## SnGa4O7 (space group Pc)
HSE results
calculated smallest direct gap: 3.445 eV

## Y6As2Sb3Bi (space group C2/m), -0.5% (001) biaxial strain
GGA-PBEsol results
calculated band gap: 0.00 eV

## Bi2RuFeO6 (space group P4/mmm), at 5 gigapascals
LDA results
density of states within about 0.2 eV of the Fermi level: 0.518 states/eV per atom
spin polarisation near the Fermi level: -36.81 %
largest spin moment on one atom: 3.219 μB

## Cs3RbBr4 (space group Im-3m)
PET-MAD-S 1.6 (machine-learned potential) results
formation energy: -2.11 eV/atom

## TaIrCo4 (space group F-43m), -0.75% (001) biaxial strain
r²SCAN results
remark: doubtful
orbital moment of the most magnetic element: 0.069 μB
energy relative to the unstrained cell: 1.674 meV/atom
mean in-plane stress, positive in tension: -2.851 GPa

## Ca3HfTiO7 (space group I4mm), at 4 gigapascals
GW (G0W0@r2SCAN) results
calculated band gap: 3.76 eV

## Cd5Ir6Al (space group Immm)
PET-OMat-S (machine-learned potential) results
shear modulus (Hill average): 56.99 GPa
Young's modulus (Hill average): 152.8 GPa
Poisson's ratio (Hill average): 0.341
longitudinal speed of sound in a polycrystal: 4.031 km/s
transverse speed of sound in a polycrystal: 1.981 km/s
elastic Debye temperature: 259.6 K

## InAl4AsPSb3 (space group P1), P1 order with 60% unlike pairs
PET-OMAD-S+D3(BJ) (machine-learned potential) results
energy relative to the Cm order: 0.184 meV/atom